Simulation summary

Crystal; Case; Theory; Remark; Result
Ta vacancy in a stack of amorphous HfO2 between TaN(001) electrodes with 4.8 more O per nm²; electrode surface layer at interface 1, local coordination 5×N + 1×O, areal concentration 8.0×10¹³ cm⁻²; PBEsol; "one site in one model; includes a wider rearrangement of the stack; only its sign was checked against measurements"; electron Schottky barrier shift (positive if the effective work function rises) 0.16 eV
a-InGaZnO₄ obtained at a quenching rate of 3 K ps⁻¹; "O atom (bonded to 1 In, 1 Ga and 1 Zn; to 1 In, 1 Ga and 2 Zn without the defect; 3.38 Å from the defect) at an O vacancy holding one H (charge +1; as H on metal; the missing O was bonded to 2 Ga and 2 Zn; nearest metals Zn at 1.6 Å, Zn at 2.2 Å, Ga at 2.3 Å, Ga at 2.6 Å and Ga at 3.5 Å)"; LAK on r2SCAN geometries; "such values missed their lab check; a learned potential made the glass"; ¹⁷O QCC (C_Q) 3.18 MHz
pair of (110)-oriented C11b WSi₂ crystals joined through 7 atomic (111) planes of B1-structure TiN with Ti termination; layers named in order from the bottom, domain matching 3:7:3 in surface cells, strain within 1%, close-packed rows offset in azimuth by 19° then 19° relative to the preceding layer; PBEsol with spin–orbit coupling + Landauer transport; "the same calculation in r2SCAN missed its lab check on sharp joins of pure metals; an idealized interface; sensitive to the cell, as the crystal has few channels"; "resistance-area product 9.45 fΩ m²; average reflection probability R 56.8 %; Landauer conductance per unit cross-sectional area 0.06007 ×10¹⁵ S/m²"
surface reaction Hacac(ads) → acac(ads) + H(ads) on Ru(101̄1); Hacac: acetylacetone (enol), acac: acetylacetonate; harmonic transition-state theory on rev-vdW-DF2; this method missed its lab check on barriers; "decadic logarithm of the forward rate coefficient in s⁻¹ at 200 °C 8.6; decadic logarithm of the forward rate coefficient in s⁻¹ at 300 °C 9.4; decadic logarithm of the forward rate coefficient in s⁻¹ at 400 °C 10.0; log10(k_rev/s⁻¹) at 300 °C, per site at unit coverages 0.9; log10 of the probability of reaction per surface impingement from the gas at 300 °C 0.0"